Computed values

Compound; Symmetry; Theory; Result
intermetallic DyNi2Ga; #51; r2SCAN meta-GGA; incompressibility 109 GPa
silver magnesium aluminum telluride AgMg2AlTe4; #121; r²SCAN+rVV10; "mass density 4.53 g cm⁻³; E_compound − E_competing phases 6 meV atom⁻¹; atomisation energy per atom 3.28 eV atom⁻¹"
intermetallic Y3Pt; #62; r2SCAN meta-GGA; computed energy band gap 0.0 eV
As2TeSe2; #160; r²SCAN+rVV10; incompressibility 39 GPa